DFT results

Compound; Space group; Functional; Remark; Mixing energy relative to Zn3CdO2S2 and Zn3CdO2Se2 in the C2 structure [meV atom⁻¹]
Zn3CdO2SeS; P1; PBEsol+U; doubtful: it includes the strain energy of another functional's geometry; 4.786